Simulation summary

ThP2O7 [Pa-3] by r2SCAN -> average high-frequency dielectric constant ε_∞ 2.47
Mg2ZnF6 (magnesium zinc fluoride) [Pnnm, No. 58] by r2SCAN -> phonon free energy F_ph(50 K) 56 meV atom⁻¹, phonon free energy F_ph(100 K) 55 meV atom⁻¹, phonon free energy F_ph(200 K) 46 meV atom⁻¹, phonon free energy F_ph(298 K) 28 meV atom⁻¹, phonon free energy F_ph(600 K) -63 meV atom⁻¹, phonon free energy F_ph(1000 K) -242 meV atom⁻¹